Calculated properties

At the r²SCAN level, Bi3ScO7 (C2221, no. 20) shows an average volume per atom of 14.2 Å³ per atom.
At the r²SCAN+U level, a Ca3WO6(21-34) slab (R-3, no. 148) shows an ionization potential of 4.42 eV.
According to isotropic Eliashberg theory in PBEsol, NbBe2C2 (P63/mmc, no. 194) has a superconducting Tc within the isotropic approximation to Eliashberg theory of 13.1 K.
According to r²SCAN, Zn3Si2O7 (P21, no. 4) has an incompressibility of 73 GPa.